First-principles data

AuF6Sr2 (Cmce) | r2SCAN meta-GGA | maximum phonon frequency: 484 cm^-1 | zone-center wavenumber νLO of the highest longitudinal mode: 480 cm^-1 | average phonon frequency: 212 cm^-1 | Debye temperature from the mean lattice vibrational frequency: 406 K | width of the widest forbidden frequency range between phonon bands: 30 cm^-1 | vibrational energy at 0 K: 39.4 meV per atom